DFT results

Compound	Space group	Case	Theory	Remark	Result	experiment
tricalcium diphosphide (Ca<sub>3</sub>P<sub>2</sub>)	C2/m	-	r2SCAN meta-GGA	-	density 2.22 g/cm³; energy above competing phases -33 meV/atom; cohesive energy 3.94 eV/atom	Ca3P2 (phase not stated): density 2.51 g/cm³
NiPt3Sn4	P-3m1	(10-13) surface, no spin	DFT (PBEsol)	-	work function 4.6 eV	-
Hf<sub>8</sub>N<sub>2</sub>O	C2/m	-	r2SCAN+rVV10	-	volume 17 Å³ per atom	-
LaCoSn2	Cmcm	(100) surface	r2SCAN meta-GGA	-	work function 3.8 eV	-
RbAl7O2N6	Cmc21	(010) surface	band alignment in G0W0 (on r2SCAN's bands)	-	ionisation energy by G0W0 at the most stable face 2.79 eV; electron affinity by G0W0 -3.04 eV	-
Mn<sub>5</sub>O<sub>8</sub>	P4<sub>3</sub>32	-	r2SCAN+U	-	density 4.63 g/cm³; energy above competing phases 45 meV/atom	Mn5O8 (monoclinic, C2/m): density 4.85 g/cm³ (293 K)
beta-cristobalite-type germanium oxide	I-42d	ion: H, by: interstitial, directions: 3	HSE06 (on a learned potential's structures, which DFT didn't relax again where its forces were small, with any size correction from that potential's own relaxations, and in HSE06's lattice)	here with no correction for the supercell's size	migration barrier for interstitial H in all three directions, by HSE06 0.51 eV	-
CuIrTe4	P2/m	(100) surface	r2SCAN+rVV10	-	surface energy 0.3 J/m²	-